DFT results

[PET-OMat-S (machine-learned potential)] CoIrRu₁₆ (C2/m): bulk modulus = 288 GPa
[SCAN] Fe6NiPt (P4/mmm): density of states within about 0.4 eV of the Fermi level = 0.707 states/eV per atom, spin polarisation near the Fermi level = -62.39 %, largest spin moment on one atom = 3.021 μB
[PBEsol+DMFT] Mn₃Pd₄Zn (I4/mmm): largest lasting moment of a d shell in the paramagnet = 3.957 μB, largest instantaneous moment of a d shell = 4.039 μB
[LDA] Sn₅Ge₂Si₃ (Imm2), neutral vacant Ge site (Va_Ge) (site 2 of 2), relative to the pure elements, supercell of 30 atoms (remark: doubtful: it includes the strain energy of another functional's geometry): formation energy = 2.32 eV
[PBEsol] RuCo₂PtAl₄ (R-3m), neutral Al on the Pt site (Al_Pt), relative to the pure elements, supercell of 32 atoms: formation energy = 2.26 eV
[r2SCAN] cupric sulfate (101) surface (P-42c), 7.9 Å thick layer: ionization energy = 8.01 eV
[AM05] Cu₆ZnGa (P-6m2), substitutional Au impurity at the Cu site (Au_Cu) (site 1 of 2), 1 in every 18 substituted (remark: doubtful: it includes the strain energy of another functional's geometry): substitution energy = 0.05 eV
[PET-OMat-S (machine-learned potential)] In₅P₃S₃ (Pmm2): elastic Debye temperature = 229.6 K
[r2SCAN+SOC] Zr₂AuAg (110) surface (P4mm), 4.9 Å thick layer: surface energy = 1.54 J/m²
[BEEF-vdW] Pt₃AgCu₂Al₂ (Pmmm): density of states within about 0.4 eV of the Fermi level = 0.255 states/eV per atom
[MS1] TlF (Pmmn) (remark: doubtful: it includes the strain energy of another functional's geometry): formation energy = -1.64 eV per atom; vs measured: TlF (Pbcm): formation enthalpy -325 kJ/mol (298 K)
[HISS] LiVTiSe₄ (010) surface (Cm), 6.9 Å thick layer: calculated band gap = 1.94 eV
[SOGGA] AgCu3, (110) film, about 8 Å thick ({100} on the underlying cubic axes), with Rh for the outermost Ag: calculated band gap = 0.00 eV
[r2SCAN] TiFeCuAl (F-43m): density of states within about 0.4 eV of the Fermi level = 0.775 states/eV per atom
[PBEsol] Y₃PdZn₂ (P4/mmm), neutral vacant Zn site (Va_Zn), relative to the pure elements, supercell of 24 atoms: formation energy = 1.47 eV
[HSE06] SnSi₁₃ (Imm2): calculated widest gap near the Fermi level = 0.688 eV, calculated gap between filled and empty levels = 0.688 eV